Calculated properties

1. Ca2MgAg3Al4 (P-4m2): r²SCAN magnitude of the Mg quadrupole coupling constant 3.34 MHz, highest-frequency Mg NQR line 1.00 MHz
2. La2Zn7Al (P-4m2): r²SCAN magnitude of the Al quadrupole coupling constant 6.41 MHz, highest-frequency Al NQR line 1.92 MHz
3. BaMnGe (P4/nmm): r²SCAN magnitude of the Mn quadrupole coupling constant 10.8 MHz, highest-frequency Mn NQR line 3.24 MHz, Vzz(Ge) 3.04 ×10²¹ V/m², EFG asymmetry parameter η at the Ge site 0.00, magnitude of the Ge quadrupole coupling constant 14.4 MHz, highest-frequency Ge NQR line 2.40 MHz
4. LaMnAl11 (C2/m): r²SCAN magnitude of the Mn quadrupole coupling constant 5.59 MHz, highest-frequency Mn NQR line 1.67 MHz
5. Pd4Pt4Al (I4/mmm): r²SCAN magnitude of the Al quadrupole coupling constant 0.915 MHz, highest-frequency Al NQR line 0.274 MHz
6. La2NiRhO6 (C2/m): r2SCAN+U magnitude of the Ni quadrupole coupling constant 0.897 MHz, highest-frequency Ni NQR line 0.461 MHz, Vzz(Rh) -17.0 ×10²¹ V/m², EFG asymmetry parameter η at the Rh site 0.02
7. Hf2ZrNi4Bi4 (I-42m): r²SCAN magnitude of the Zr quadrupole coupling constant 6.16 MHz, highest-frequency Zr NQR line 1.85 MHz, Vzz(Ni) -3.12 ×10²¹ V/m², EFG asymmetry parameter η at the Ni site 0.15, magnitude of the Ni quadrupole coupling constant 12.2 MHz, highest-frequency Ni NQR line 6.13 MHz
8. Ti3V3Pt2 (R32): r²SCAN magnitude of the V quadrupole coupling constant 3.08 MHz, highest-frequency V NQR line 0.659 MHz
9. MgRh2B (Pmma): r²SCAN magnitude of the B quadrupole coupling constant 0.450 MHz, highest-frequency B NQR line 0.225 MHz
10. TlPbTiBr6 (P1): r2SCAN+U+rVV10 magnitude of the Ti quadrupole coupling constant 42.2 MHz, highest-frequency Ti NQR line 8.99 MHz
11. Na2LiMgH5 (Cmc2_1): r²SCAN magnitude of the Mg quadrupole coupling constant 3.28 MHz, highest-frequency Mg NQR line 0.984 MHz
12. LaCoZn (C2/m): r²SCAN magnitude of the Co quadrupole coupling constant 50.4 MHz, highest-frequency Co NQR line 10.6 MHz, Vzz(Zn) 5.16 ×10²¹ V/m², EFG asymmetry parameter η at the Zn site 0.15, magnitude of the Zn quadrupole coupling constant 15.2 MHz, highest-frequency Zn NQR line 4.54 MHz
13. Cs2Ga2Sb2O7 (P-3m1): r²SCAN magnitude of the Ga quadrupole coupling constant 8.20 MHz, highest-frequency Ga NQR line 4.10 MHz, Vzz(Sb) -32.5 ×10²¹ V/m², EFG asymmetry parameter η at the Sb site 0.00, magnitude of the Sb quadrupole coupling constant 426 MHz, highest-frequency Sb NQR line 128 MHz
14. K2AuTaSe4 (Fddd): r2SCAN+rVV10 magnitude of the Ta quadrupole coupling constant 333 MHz, highest-frequency Ta NQR line 68.7 MHz, Vzz(Se) 17.5 ×10²¹ V/m², EFG asymmetry parameter η at the Se site 0.30
15. La2MgS3 (P-3m1): r²SCAN magnitude of the Mg quadrupole coupling constant 1.54 MHz, highest-frequency Mg NQR line 0.462 MHz
16. Sc2MgHfRh4 (R-3m): r²SCAN magnitude of the Mg quadrupole coupling constant 0.348 MHz, highest-frequency Mg NQR line 0.104 MHz, Vzz(Hf) 0.23 ×10²¹ V/m², EFG asymmetry parameter η at the Hf site 0.00, magnitude of the Hf quadrupole coupling constant 18.3 MHz, highest-frequency Hf NQR line 3.93 MHz
17. C11H14N2O (C2/c): r2SCAN+rVV10 magnitude of the N quadrupole coupling constant 3.82 MHz, highest-frequency N NQR line 2.89 MHz
18. Ca2Cu4Ga5 (Immm): r²SCAN magnitude of the Cu quadrupole coupling constant 10.5 MHz, highest-frequency Cu NQR line 5.45 MHz
19. Pb2BiAlS5 (Cmc2_1): r²SCAN magnitude of the Al quadrupole coupling constant 4.87 MHz, highest-frequency Al NQR line 1.42 MHz
20. Sr4ScV3O12 (I4/mmm): r2SCAN+U magnitude of the Sc quadrupole coupling constant 1.09 MHz, highest-frequency Sc NQR line 0.233 MHz
21. SrPt4B4 (I4/m): r²SCAN magnitude of the B quadrupole coupling constant 1.08 MHz, highest-frequency B NQR line 0.591 MHz
22. usovite-type Ba2CaCoV2F14: r2SCAN+U magnitude of the Ca quadrupole coupling constant 3.18 MHz, highest-frequency Ca NQR line 0.630 MHz, Vzz(Co) 8.42 ×10²¹ V/m², EFG asymmetry parameter η at the Co site 0.56, magnitude of the Co quadrupole coupling constant 85.5 MHz, highest-frequency Co NQR line 17.7 MHz
23. BaCaF4 (P4/mmm): r²SCAN magnitude of the Ca quadrupole coupling constant 1.23 MHz, highest-frequency Ca NQR line 0.264 MHz, Vzz(F) 1.95 ×10²¹ V/m², EFG asymmetry parameter η at the F site 0.91
24. ScMoO4F (C2/m): r²SCAN magnitude of the Mo quadrupole coupling constant 0.682 MHz, highest-frequency Mo NQR line 0.196 MHz, Vzz(F) 3.20 ×10²¹ V/m², EFG asymmetry parameter η at the F site 0.71
25. Ca5Bi2As2 (Cmce): r2SCAN+rVV10 magnitude of the As quadrupole coupling constant 21.0 MHz, highest-frequency As NQR line 11.5 MHz
26. Ba4BiO6 (R-3c): r²SCAN magnitude of the O quadrupole coupling constant 4.11 MHz, highest-frequency O NQR line 1.21 MHz
27. TmLuCu2O2Se2 (P4mm): r²SCAN magnitude of the Cu quadrupole coupling constant 3.55 MHz, highest-frequency Cu NQR line 1.78 MHz, Vzz(O) 0.89 ×10²¹ V/m², EFG asymmetry parameter η at the O site 0.68, magnitude of the O quadrupole coupling constant 0.553 MHz, highest-frequency O NQR line 0.154 MHz
28. Mg(IO3)Cl (Cmce): r2SCAN+rVV10 magnitude of the I quadrupole coupling constant 972 MHz, highest-frequency I NQR line 290 MHz, Vzz(Cl) -6.24 ×10²¹ V/m², EFG asymmetry parameter η at the Cl site 0.85, magnitude of the Cl quadrupole coupling constant 12.3 MHz, highest-frequency Cl NQR line 6.86 MHz
29. HgCd2Se2S (Cmc21): r2SCAN+rVV10 magnitude of the S quadrupole coupling constant 4.79 MHz, highest-frequency S NQR line 2.62 MHz
30. HfZrTiPd4P4 (Pm): r²SCAN magnitude of the Zr quadrupole coupling constant 12.0 MHz, highest-frequency Zr NQR line 3.54 MHz, Vzz(Ti) -1.76 ×10²¹ V/m², EFG asymmetry parameter η at the Ti site 0.02, magnitude of the Ti quadrupole coupling constant 10.5 MHz, highest-frequency Ti NQR line 2.25 MHz
31. RbLiNpBr5 (C2/c): r2SCAN+U magnitude of the Li quadrupole coupling constant 0.025 MHz, highest-frequency Li NQR line 0.013 MHz
32. Ag3TaBr2Cl6 (C2/m): r2SCAN+rVV10 magnitude of the Br quadrupole coupling constant 147 MHz, highest-frequency Br NQR line 81.7 MHz